PET-OMat-S (machine-learned potential) predicts that Ag₂PtNiO₄ in P2/m, #10 (+3% axial strain along [010] at fixed cross-section) has a lowest zone-center optical phonon frequency (negative if imaginary) of 10.89 cm⁻¹.

r2SCAN predicts that AlNaAsH in P6₃mc, #186 (+2% axial strain along [11-20] at fixed cross-section) has a lowest zone-center optical phonon frequency (negative if imaginary) of 57.20 cm⁻¹, a ⟨ε_∞⟩ of 5.772 and a mean long-wavelength refractive index of 2.402.

HSE06 predicts that Nb₃Ta₄ in P6/mmm, #191 ((0001)-plane biaxial strain: -1.2%) has a lowest zone-center optical phonon frequency (negative if imaginary) of 85.75 cm⁻¹.

PBEsol gives NbMoRuPt in Pmmm a lowest zone-center optical phonon frequency (negative if imaginary) of 122.1 cm⁻¹, a λ of 0.515 and an electron mean free path (EMFP) at room temperature of 7.105 nm.

HSE06+D3(BJ) gives TaZrS₄ in Cm, #8 a lowest zone-center optical phonon frequency (negative if imaginary) of 70.99 cm⁻¹.

MACE-MPA-0 (machine-learned potential) gives LaZrZn6 in P-6m2 a lowest zone-center optical phonon frequency (negative if imaginary) of 34.63 cm⁻¹.

r2SCAN predicts that GdKTe₂ in R-3m, #166 (+1.6% strain applied along the [0001] axis) has a lowest zone-center optical phonon frequency (negative if imaginary) of 84.54 cm⁻¹.

PET-OMat-S (machine-learned potential) gives AlCu₄Sc in F-43m, #216 a lowest zone-center optical phonon frequency (negative if imaginary) of 83.36 cm⁻¹.

PET-OMAD-S+D3(BJ) (machine-learned potential) gives PbLiAs in P4/nmm, #129 a lowest zone-center optical phonon frequency (negative if imaginary) of 53.24 cm⁻¹.

PBEsol gives RuCo₂Si₂ in I4/mmm, #139 (under biaxial strain of +2% in the (001) plane, other dimensions fixed) a lowest zone-center optical phonon frequency (negative if imaginary) of -49.11 cm⁻¹.

MACE-MPA-0 (machine-learned potential) gives MoNbTiSi₆ in P2, #3 a lowest zone-center optical phonon frequency (negative if imaginary) of 171.1 cm⁻¹.

r2SCAN gives tetragonal SiS2 in I-42d (+1% uniaxial strain along [100]) a lowest zone-center optical phonon frequency (negative if imaginary) of 123.2 cm⁻¹.

PBEsol gives AgRbSe in P4/nmm, #129 a lowest zone-center optical phonon frequency (negative if imaginary) of 32.63 cm⁻¹.

r2SCAN predicts that CdMgSrN₂ in I4mm, #107 (using the SrMgZnN₂ cell parameters) has a lowest zone-center optical phonon frequency (negative if imaginary) of -228.1 cm⁻¹.

HSE06 predicts that Ge₅Si₂C in P3m1, #156 has a lowest zone-center optical phonon frequency (negative if imaginary) of 63.31 cm⁻¹.

PET-OMat-S (machine-learned potential) predicts that In₆PSb₅ in Pmm2, #25 has a lowest zone-center optical phonon frequency (negative if imaginary) of 27.35 cm⁻¹, a direction-averaged lattice contribution to the thermal conductivity at room temperature of 6.672 W/(m K) and a κ_l,avg (300 K, no isotope scattering) of 6.691 W/(m K).

r2SCAN predicts that La₂O₂Se in P-3m1, #164 (under 2 GPa pressure) has a lowest zone-center optical phonon frequency (negative if imaginary) of 104.9 cm⁻¹, a direction-averaged lattice contribution to the thermal conductivity at room temperature of 12.30 W/(m K), a κ_ph(300 K) perpendicular to the c axis of 13.05 W/(m K), a phonon thermal conductivity along the c-axis at room temperature of 10.80 W/(m K) and a κ_l,avg (300 K, no isotope scattering) of 12.58 W/(m K).

HSE06 predicts that TaTl₂AgO₄ in Cm, #8 has a lowest zone-center optical phonon frequency (negative if imaginary) of 26.71 cm⁻¹.

PBEsol predicts that GaTi₂C in R3m, #160 has a lowest zone-center optical phonon frequency (negative if imaginary) of 117.2 cm⁻¹, a 300 K lattice-scattering resistivity in the basal plane of 10.10 μΩ-cm, an e-ph resistivity at room temperature (I ∥ c) of 85.27 μΩ-cm, a λ of 0.171 and an electron mean free path (EMFP) at room temperature of 12.97 nm.

PBEsol predicts that Ru₃TaGe₂ in P4/mmm, #123 (+1.6% axial strain along [001] at fixed cross-section) has a lowest zone-center optical phonon frequency (negative if imaginary) of 79.74 cm⁻¹.

SevenNet-0 (machine-learned potential) gives AuTaTi in P4/nmm, #129 a lowest zone-center optical phonon frequency (negative if imaginary) of 52.34 cm⁻¹.

HSE06 predicts that CaBi2O6 in P-31m (+1% biaxial strain in the (0001) plane) has a lowest zone-center optical phonon frequency (negative if imaginary) of 80.75 cm⁻¹.

PBEsol gives CrSrF₆ in P312, #149 a lowest zone-center optical phonon frequency (negative if imaginary) of 12.83 cm⁻¹.

r2SCAN predicts that Al₂TiSr₃O₉ in P-3m1, #164 ((0001)-plane biaxial strain: -1%) has a lowest zone-center optical phonon frequency (negative if imaginary) of 133.0 cm⁻¹.

HISS predicts that Al₅Ru in P-62m, #189 has a lowest zone-center optical phonon frequency (negative if imaginary) of 132.0 cm⁻¹.

PBEsol predicts that Ni₃FeS₄ in P-43m, #215 has a lowest zone-center optical phonon frequency (negative if imaginary) of 121.2 cm⁻¹.

PET-OMat-S+D3(BJ) (machine-learned potential) predicts that Cs2RbInI4 in P2/m has a lowest zone-center optical phonon frequency (negative if imaginary) of 16.72 cm⁻¹.

HSE06 predicts that Li₂Se in Fdd2, #43 has a lowest zone-center optical phonon frequency (negative if imaginary) of 48.29 cm⁻¹.

r2SCAN gives BaHfN2 in I-42d a lowest zone-center optical phonon frequency (negative if imaginary) of 88.23 cm⁻¹.

r2SCAN gives SnTe₃ in P4/mmm, #123 a lowest zone-center optical phonon frequency (negative if imaginary) of 11.41 cm⁻¹.

HISS predicts that Sn₂YMg in P4/mmm, #123 (+2.25% shear deformation between [001] and [110]) has a lowest zone-center optical phonon frequency (negative if imaginary) of 85.69 cm⁻¹.

PBEsol predicts that WSrBa₂O₆ in C2/m, #12 has a lowest zone-center optical phonon frequency (negative if imaginary) of 60.75 cm⁻¹, a ⟨ε_∞⟩ of 4.503 and a mean long-wavelength refractive index of 2.122.